DFT results

Formula, Case, Method, Remark, Result
two-atom system of uncharged Na and Ba in free space, "lowest electronic state found, relative to the separate atoms", scalar-relativistic ωB97M-V, not checked against measurements, potential energy of interaction with the atoms 3 Å apart 0.314 eV; potential energy of interaction with the atoms 3.25 Å apart -0.004 eV; potential energy of interaction with the atoms 3.5 Å apart -0.160 eV
two-atom system of uncharged F and Fe in free space, "lowest electronic state found, relative to the separate atoms", scalar-relativistic LDA, not checked against measurements, potential energy of interaction with the atoms 1.5 Å apart -5.171 eV
two-atom system of uncharged Ca and Pd in free space, "lowest electronic state found, relative to the separate atoms", scalar-relativistic r2SCAN, not checked against measurements, potential energy of interaction with the atoms 1.2 Å apart 44.03 eV; potential energy of interaction with the atoms 1.3 Å apart 26.75 eV; potential energy of interaction with the atoms 1.4 Å apart 15.60 eV; potential energy of interaction with the atoms 1.5 Å apart 8.461 eV; potential energy of interaction with the atoms 1.6 Å apart 3.948 eV; potential energy of interaction with the atoms 1.8 Å apart -0.617 eV
an isolated pair of neutral Tc and Ta atoms, "lowest electronic state found, relative to the separate atoms", scalar-relativistic MP2, "not checked against measurements; lacks spin-orbit coupling, which matters here; less sure, as one determinant describes the pair poorly", potential energy of interaction with the atoms 1.3 Å apart 36.70 eV; potential energy of interaction with the atoms 2 Å apart -4.964 eV
two-atom system of uncharged Ar and Au in free space, "lowest electronic state found, relative to the separate atoms", scalar-relativistic r2SCAN, not checked against measurements, potential energy of interaction with the atoms 0.3 Å apart 8229.3 eV; potential energy of interaction with the atoms 0.35 Å apart 5537.9 eV; potential energy of interaction with the atoms 0.4 Å apart 3837.5 eV; potential energy of interaction with the atoms 0.45 Å apart 2717.1 eV; potential energy of interaction with the atoms 0.5 Å apart 1970.8 eV; potential energy of interaction with the atoms 0.6 Å apart 1108.6 eV
two-atom system of uncharged V and Te in free space, "lowest electronic state found, relative to the separate atoms", scalar-relativistic Hartree-Fock, not checked against measurements, potential energy of interaction with the atoms 0.7 Å apart 635.3 eV; potential energy of interaction with the atoms 0.8 Å apart 401.2 eV; potential energy of interaction with the atoms 0.9 Å apart 266.1 eV; potential energy of interaction with the atoms 1 Å apart 179.7 eV; potential energy of interaction with the atoms 1.1 Å apart 119.7 eV; potential energy of interaction with the atoms 1.2 Å apart 79.34 eV
two-atom system of uncharged Ti and Ni in free space, "lowest electronic state found, relative to the separate atoms", scalar-relativistic PBE0, not checked against measurements, potential energy of interaction with the atoms 1.1 Å apart 34.96 eV; potential energy of interaction with the atoms 1.2 Å apart 19.64 eV; potential energy of interaction with the atoms 1.3 Å apart 10.55 eV; potential energy of interaction with the atoms 1.4 Å apart 5.280 eV; potential energy of interaction with the atoms 1.5 Å apart 2.264 eV; potential energy of interaction with the atoms 1.6 Å apart 0.538 eV
an isolated pair of neutral Kr and Os atoms, "lowest electronic state found, relative to the separate atoms", scalar-relativistic LDA, "not checked against measurements; lacks spin-orbit coupling, which matters here", potential energy of interaction with the atoms 1.1 Å apart 139.1 eV; potential energy of interaction with the atoms 1.2 Å apart 88.34 eV; potential energy of interaction with the atoms 1.3 Å apart 56.52 eV; potential energy of interaction with the atoms 1.4 Å apart 36.25 eV; potential energy of interaction with the atoms 1.5 Å apart 23.23 eV; potential energy of interaction with the atoms 1.6 Å apart 14.85 eV
two-atom system of uncharged Cu and Ru in free space, "lowest electronic state found, relative to the separate atoms", scalar-relativistic r2SCAN, not checked against measurements, potential energy of interaction with the atoms 0.7 Å apart 567.5 eV; potential energy of interaction with the atoms 0.8 Å apart 327.4 eV; potential energy of interaction with the atoms 0.9 Å apart 197.3 eV; potential energy of interaction with the atoms 1 Å apart 121.4 eV; potential energy of interaction with the atoms 1.1 Å apart 74.95 eV; potential energy of interaction with the atoms 1.2 Å apart 46.18 eV
two-atom system of uncharged Ru and Hg in free space, "lowest electronic state found, relative to the separate atoms", scalar-relativistic r2SCAN, not checked against measurements, potential energy of interaction with the atoms 1.5 Å apart 33.70 eV; potential energy of interaction with the atoms 1.6 Å apart 22.50 eV; potential energy of interaction with the atoms 1.8 Å apart 9.272 eV; potential energy of interaction with the atoms 2 Å apart 3.468 eV; potential energy of interaction with the atoms 2.2 Å apart 1.063 eV; potential energy of interaction with the atoms 2.4 Å apart -0.034 eV
two-atom system of uncharged Ag and Ba in free space, "lowest electronic state found, relative to the separate atoms", scalar-relativistic LDA, not checked against measurements, potential energy of interaction with the atoms 0.8 Å apart 708.6 eV; potential energy of interaction with the atoms 0.9 Å apart 444.6 eV; potential energy of interaction with the atoms 1 Å apart 277.3 eV; potential energy of interaction with the atoms 1.1 Å apart 174.0 eV; potential energy of interaction with the atoms 1.2 Å apart 110.8 eV; potential energy of interaction with the atoms 1.3 Å apart 71.44 eV
two-atom system of uncharged Ni and Hg in free space, "lowest electronic state found, relative to the separate atoms", scalar-relativistic MP2, not checked against measurements, potential energy of interaction with the atoms 0.8 Å apart 465.0 eV; potential energy of interaction with the atoms 0.9 Å apart 284.2 eV; potential energy of interaction with the atoms 1 Å apart 179.0 eV; potential energy of interaction with the atoms 1.1 Å apart 114.5 eV; potential energy of interaction with the atoms 1.2 Å apart 73.72 eV; potential energy of interaction with the atoms 1.3 Å apart 47.21 eV
two-atom system of uncharged Pd and Sn in free space, "lowest electronic state found, relative to the separate atoms", scalar-relativistic PBE0, not checked against measurements, potential energy of interaction with the atoms 0.8 Å apart 635.9 eV; potential energy of interaction with the atoms 0.9 Å apart 399.4 eV; potential energy of interaction with the atoms 1 Å apart 257.1 eV; potential energy of interaction with the atoms 1.1 Å apart 167.5 eV; potential energy of interaction with the atoms 1.2 Å apart 108.6 eV; potential energy of interaction with the atoms 1.3 Å apart 69.54 eV
two-atom system of uncharged Zn and Lu in free space, "lowest electronic state found, relative to the separate atoms", scalar-relativistic CCSD(T), not checked against measurements, potential energy of interaction with the atoms 2.8 Å apart -0.295 eV
two-atom system of uncharged N and Ar in free space, "lowest electronic state found, relative to the separate atoms", scalar-relativistic LDA, not checked against measurements, potential energy of interaction with the atoms 0.1 Å apart 9415.7 eV; potential energy of interaction with the atoms 0.125 Å apart 6618.3 eV; potential energy of interaction with the atoms 0.15 Å apart 4896.9 eV; potential energy of interaction with the atoms 0.2 Å apart 2929.7 eV; potential energy of interaction with the atoms 0.25 Å apart 1863.3 eV; potential energy of interaction with the atoms 0.3 Å apart 1236.4 eV
two-atom system of uncharged C and Xe in free space, "lowest electronic state found, relative to the separate atoms", scalar-relativistic r2SCAN, not checked against measurements, potential energy of interaction with the atoms 0.45 Å apart 942.9 eV; potential energy of interaction with the atoms 0.5 Å apart 706.8 eV; potential energy of interaction with the atoms 0.6 Å apart 409.6 eV; potential energy of interaction with the atoms 0.7 Å apart 250.1 eV; potential energy of interaction with the atoms 0.8 Å apart 161.9 eV; potential energy of interaction with the atoms 0.9 Å apart 108.0 eV